Computed values

We ran r2SCAN with HSE06 band edges on interstitial Li in rhombohedral SrLi4P2 (R-3m) and found that its transition level above valence band (+1/0) is 1.62 eV and its transition level below conduction band (+1/0) is 0.03 eV. When a substitutional Li impurity at the Sr site in monoclinic YSr2SbO6 (P2_1/c) (in the growth that favours it most) is calculated with r2SCAN with HSE06 band edges, the formation energy with Fermi level in mid gap is 0.52 eV. When a substitutional P impurity at the S site in monoclinic Cu10Te4S13 (Cm) (site 2a at 0.74 0 0.77, in the growth that favours it most) is calculated with r2SCAN with HSE06 band edges (remark: further charges may be stable), the formation energy with Fermi level at valence band top (charge -1) is 2.93 eV. We ran r²SCAN on the (110) facet of tetragonal MgY2Ge2 (P4/mbm) (Y-terminated, with Ge beneath) and found that its work function is 2.72 eV.